DFT (PBEsol) gives Mg2CdZnSe4 in R3m a mean electron mass of 0.12 electron masses.

HSEsol+SOC predicts that InSeO3F in P2_1/m, monoclinic has a mean electron mass of 0.59 electron masses.

MS-PBEl predicts that Li2CaOS in P4/mmm, tetragonal has a mean electron mass of 0.48 electron masses.

DFT (PBEsol) gives Cs2Mg3SiAs4 in C222, orthorhombic a mean electron mass of 0.22 electron masses.

DFT-LDA predicts that As2S2Se in R3m, rhombohedral has a mean electron mass of 0.27 electron masses.

r2SCAN meta-GGA gives Cs2KRbAgAuP2 in P1 (remark: doubtful) a mean electron mass of 0.36 electron masses.

WC predicts that KSbS2 in P-3m1, trigonal has a mean electron mass of 0.22 electron masses.

HISS gives HgCd5S4Te2 in R3, rhombohedral a mean electron mass of 0.15 electron masses.

r2SCAN meta-GGA gives MgAg2SiS4 in I-4 a mean electron mass of 0.25 electron masses.

DFT-LDA predicts that BeZnCdS2Se in P2_1, monoclinic has a mean electron mass of 0.20 electron masses.

DFT (PBEsol) predicts that Ca2Al4SeS7 in Pm, monoclinic (remark: doubtful) has a mean electron mass of 0.53 electron masses.

r2SCAN meta-GGA predicts that GaAl2N2Sb in P2_1, monoclinic has a mean electron mass of 0.28 electron masses.

r²SCAN+rVV10 gives Rb2PbZnF6 in Fm-3m, cubic a mean electron mass of 0.75 electron masses.

DFT (PBEsol) predicts that NaRhSe2 in P-3m1 has a mean electron mass of 0.25 electron masses.

r2SCAN meta-GGA predicts that Al5P2Sb3 in C2, monoclinic (remark: doubtful) has a mean electron mass of 0.33 electron masses.

HISS predicts that ZnGa2O4 in Imma has a mean electron mass of 0.30 electron masses.